| Crystal | Space group | Method | V/N [Å3/atom] |
|---|---|---|---|
| Al2TeO6 | No. 162 | r2SCAN meta-GGA | 9.2 |